DFT results

Calculations on benzenethiol adsorbed on methylated a-SiO2 (SiOCH model) with 2.8 Si-CH3 and 1.4 OH per nm² (supercell area of 1.45 nm²) with transition-state theory on HSE06-D3(BJ)//r2SCAN+rVV10 (remark: not checked against measurements; one patch of a glass that a learned potential made; the slab may have a lower form) yield an Arrhenius Ea for molecular desorption at 250 °C of 0.86 eV, a log10 of the molecular desorption rate constant in s⁻¹ at 150 °C of 6.7, a log10 of the molecular desorption rate constant in s⁻¹ at 250 °C of 8.7, a log10 of the molecular desorption rate constant in s⁻¹ at 350 °C of 10.0 and a log10 of the molecular desorption rate constant in s⁻¹ at 450 °C of 11.0.